Simulation summary

r²SCAN+U run on Sr2ScV2O9 [P2_1/m, monoclinic] finished: modulus of elasticity in shear = 36 GPa, Young's modulus = 92 GPa
LDA run on Ce4NiSb4 [I-42m, tetragonal] finished: modulus of elasticity in shear = 38 GPa, Young's modulus = 96 GPa
r²SCAN run on RbHf2Zr3N6 [P-3m1, trigonal] finished: modulus of elasticity in shear = 106 GPa, Young's modulus = 266 GPa
r²SCAN run on Al5Si18C20PN4 [Pm, monoclinic] finished: modulus of elasticity in shear = 183 GPa, Young's modulus = 430 GPa
r²SCAN+rVV10 run on B14As3P11 [P-4m2, tetragonal] finished: modulus of elasticity in shear = 165 GPa, Young's modulus = 372 GPa
r²SCAN+rVV10 run on Bi6TeO12 [R-3, rhombohedral] finished: modulus of elasticity in shear = 25 GPa, Young's modulus = 68 GPa
r²SCAN run on Gd8MnGa7O24 [P2_1/c, monoclinic] finished: modulus of elasticity in shear = 87 GPa, Young's modulus = 226 GPa
r²SCAN run on Sr26Zn12HfO40 [Cm, monoclinic] finished: modulus of elasticity in shear = 42 GPa, Young's modulus = 109 GPa
r²SCAN run on Tl2Ba3O6 [I4/mmm, tetragonal] finished: modulus of elasticity in shear = 28 GPa, Young's modulus = 75 GPa
r²SCAN run on Li2Zn3Sn2S8 [P-4, tetragonal] finished: modulus of elasticity in shear = 24 GPa, Young's modulus = 60 GPa
r²SCAN run on Ac2GaN3 [C2/c, monoclinic] finished: modulus of elasticity in shear = 61 GPa, Young's modulus = 156 GPa
r²SCAN run on Li2Cd29Sn2Te32 [P-4m2] finished: modulus of elasticity in shear = 9 GPa, Young's modulus = 24 GPa
r²SCAN run on W2OsN [P6_3/mmc, hexagonal] finished: modulus of elasticity in shear = 229 GPa, Young's modulus = 575 GPa
r²SCAN run on Mg9PtAu6 [Pm-3m] finished: modulus of elasticity in shear = 29 GPa, Young's modulus = 78 GPa
r²SCAN+U run on Cs2KCrF6 [Fm-3m] finished: modulus of elasticity in shear = 21 GPa, Young's modulus = 53 GPa
r²SCAN+rVV10 run on ordered GaGe0.5Si0.5Se [R-3m, rhombohedral] finished: modulus of elasticity in shear = 25 GPa, Young's modulus = 61 GPa